[GFN1-xTB (tight binding)] BAl3P3As in Pmm2 (remark: without LO-TO splitting): top optical phonon = 581 cm⁻¹
[r²SCAN] CrVC in P3m1 (remark: doubtful: the cells may be in different spin or electronic states, so their differences needn't come from the stated change; without LO-TO splitting): top optical phonon = 697 cm⁻¹
[PBEsol] Ti10CdIn in C2/m, -2% uniaxial strain along [100] (remark: without LO-TO splitting): top optical phonon = 261 cm⁻¹
[PET-OMat-S (machine-learned potential)] tetragonal yttrium disilicide (remark: without LO-TO splitting): top optical phonon = 392 cm⁻¹
[r²SCAN] SrFe2PAs in I4mm (remark: without LO-TO splitting): top optical phonon = 420 cm⁻¹
[MACE-MPA-0 (machine-learned potential)] PbGeTe4 in I422, +1% equibiaxial strain in (001), other strain components zero (remark: without LO-TO splitting): top optical phonon = 143 cm⁻¹
[HSE06] LiRh2NiC in P4/mmm (remark: without LO-TO splitting): top optical phonon = 579 cm⁻¹
[MACE-MPA-0 (machine-learned potential)] ScAgSSe in Cm, -3% biaxial strain in the (010) plane, other dimensions held (remark: without LO-TO splitting): top optical phonon = 296 cm⁻¹
[rVV10] ZrSnPtSe6 in Cm (remark: without LO-TO splitting): top optical phonon = 251 cm⁻¹
[HSE06] CuNiRhZr in Pmmm (remark: without LO-TO splitting): top optical phonon = 237 cm⁻¹
[r²SCAN] Au2BaSb2 in P2_1/m (remark: without LO-TO splitting): top optical phonon = 154 cm⁻¹
[SevenNet-l3i5 (machine-learned potential)] NiRu3Mo2 in P-6m2, under +4.5% shear between [11-20] and [1-100] (remark: without LO-TO splitting): top optical phonon = 238 cm⁻¹
[r²SCAN] AlGa2In3N6 in P3m1 (remark: without LO-TO splitting): top optical phonon = 786 cm⁻¹
[PET-OMat-S (machine-learned potential)] full-Heusler AlCo2Cr, under biaxial strain of +1% in the (001) plane (remark: without LO-TO splitting): top optical phonon = 347 cm⁻¹
[PET-OMat-S (machine-learned potential)] AgNi3N in Pm-3m (remark: without LO-TO splitting): top optical phonon = 464 cm⁻¹
[r²SCAN] Ga2Al3As5 in I-4m2 (remark: without LO-TO splitting): top optical phonon = 395 cm⁻¹